Computed values

GGA-PBEsol predicts that Mg4YAg [No. 51] has a DOS near EF (about ±0.4 eV) of 0.508 states/eV per atom.
mTASK gives La4Pd2Ag5 [No. 10] a DOS near EF (about ±0.4 eV) of 0.569 states/eV per atom.
TM predicts that Ni2HfGe2 [No. 129] has a DOS near EF (about ±0.4 eV) of 0.468 states/eV per atom.
HSE06 predicts that a Li_i× center in MgSn2HgTe4 [No. 10] (32-atom supercell) has a DOS near EF (about ±0.4 eV) of 0.216 states/eV per atom.
HISS gives a Te_i× center in ZrTaSe2Te2 [No. 164] (24-atom supercell) a DOS near EF (about ±0.4 eV) of 0.295 states/eV per atom.
LDA predicts that MoPd6Zn [P4/mmm] has a DOS near EF (about ±0.4 eV) of 0.659 states/eV per atom.
GGA-PBEsol gives a Ru_Ir center in Ba2IrGaN [No. 123] (substitution level 1/6) a DOS near EF (about ±0.4 eV) of 0.577 states/eV per atom.
r²SCAN+D3(BJ) gives a C_Se center in 2Ha-TaSe2 (substitution level 1/16) (remark: doubtful: the cells may differ in a second way, such as a distortion that only some of them made, so their differences needn't come from the stated change) a DOS near EF (about ±0.4 eV) of 0.455 states/eV per atom.
HSE06 gives a Mg_Ti center (site 3 of 3) in Ti5Ir3 [No. 123] (substitution level 1/20) a DOS near EF (about ±0.4 eV) of 0.387 states/eV per atom.
r²SCAN+rVV10 gives a Rh_Ir center in MgIrP [No. 14] (substitution level 1/8) a DOS near EF (about ±0.4 eV) of 0.204 states/eV per atom.
r²SCAN+SOC gives an Ag_Sc× center in ScAg2Sb [No. 123] (32-atom supercell) a DOS near EF (about ±0.4 eV) of 0.342 states/eV per atom.
HSE06+D3(BJ) predicts that an As_Te center in 1T-SiTe2 (substitution level 1/36) (remark: doubtful) has a DOS near EF (about ±0.4 eV) of 0.286 states/eV per atom.